- Al2In2IrCa (Pmma, orthorhombic): r²SCAN 3p orbital population per Al atom (occupied states) 2.2, normalized first moment of the occupied Al 3p projected density of states about E_F -3.81 eV
- La12SnGe5 (Immm): r²SCAN 5p orbital population per Sn atom (occupied states) 3.0, normalized first moment of the occupied Sn 5p projected density of states about E_F -1.64 eV, 4s orbital population per Ge atom (occupied states) 1.3, normalized first moment of the occupied Ge 4s projected density of states about E_F -8.14 eV, 4p orbital population per Ge atom (occupied states) 2.8, normalized first moment of the occupied Ge 4p projected density of states about E_F -2.09 eV
- SnRhZr10Sb4 (I422, tetragonal): r²SCAN 5p orbital population per Sn atom (occupied states) 3.0, normalized first moment of the occupied Sn 5p projected density of states about E_F -3.07 eV, 5s orbital population per Sb atom (occupied states) 1.5, normalized first moment of the occupied Sb 5s projected density of states about E_F -10.21 eV, 5p orbital population per Sb atom (occupied states) 3.6, normalized first moment of the occupied Sb 5p projected density of states about E_F -3.61 eV
- BeLiKH4 (P21/m, monoclinic): r²SCAN 3p orbital population per K atom (occupied states) 6.0, centre of gravity of the occupied K 3p states with respect to the top of the valence band -12.23 eV, 1s orbital population per H atom (occupied states) 1.2, centre of gravity of the occupied H 1s states with respect to the top of the valence band -1.45 eV
- CoEuLaH6 (F-43m, cubic): r²SCAN 4f orbital population per Eu atom (occupied states) 6.9, normalized first moment of the occupied Eu 4f projected density of states about E_F -0.52 eV, 3d orbital population per Co atom (occupied states) 7.8, normalized first moment of the occupied Co 3d projected density of states about E_F -2.87 eV, 1s orbital population per H atom (occupied states) 1.2, normalized first moment of the occupied H 1s projected density of states about E_F -5.46 eV
- Ba2SbO5 (Pnma, orthorhombic): r²SCAN 2p orbital population per O atom (occupied states) 5.1, normalized first moment of the occupied O 2p projected density of states about E_F -1.68 eV
- RhAgSn4 (I4/mcm): r²SCAN 4d orbital population per Rh atom (occupied states) 8.5, normalized first moment of the occupied Rh 4d projected density of states about E_F -2.87 eV, 4d orbital population per Ag atom (occupied states) 9.8, normalized first moment of the occupied Ag 4d projected density of states about E_F -5.40 eV, 5s orbital population per Sn atom (occupied states) 1.5, normalized first moment of the occupied Sn 5s projected density of states about E_F -7.32 eV
- InBi3Te4 (I4/mmm, tetragonal): r2SCAN+rVV10 5p orbital population per In atom (occupied states) 1.5, 5s orbital population per Te atom (occupied states) 1.8, normalized first moment of the occupied Te 5s projected density of states about E_F -11.69 eV, 5p orbital population per Te atom (occupied states) 4.2, normalized first moment of the occupied Te 5p projected density of states about E_F -3.37 eV
- CsNaAu2 (Pnma): r²SCAN 5p orbital population per Cs atom (occupied states) 6.0, centre of gravity of the occupied Cs 5p states with respect to the top of the valence band -9.36 eV, 5d orbital population per Au atom (occupied states) 9.9, centre of gravity of the occupied Au 5d states with respect to the top of the valence band -3.35 eV
- Ti12Al3Sb (Pmmm): r²SCAN 3d orbital population per Ti atom (occupied states) 2.9, normalized first moment of the occupied Ti 3d projected density of states about E_F -1.29 eV, 3p orbital population per Al atom (occupied states) 2.8, normalized first moment of the occupied Al 3p projected density of states about E_F -2.17 eV, 5s orbital population per Sb atom (occupied states) 1.5, normalized first moment of the occupied Sb 5s projected density of states about E_F -10.72 eV
- KNiAu3C6N6 (P312, trigonal): r²SCAN 2p orbital population per C atom (occupied states) 2.6, centre of gravity of the occupied C 2p states with respect to the top of the valence band -4.09 eV, 2p orbital population per N atom (occupied states) 3.7, centre of gravity of the occupied N 2p states with respect to the top of the valence band -3.99 eV
- Ni8Ge2Si (Immm): r²SCAN 3p orbital population per Si atom (occupied states) 3.1, normalized first moment of the occupied Si 3p projected density of states about E_F -4.92 eV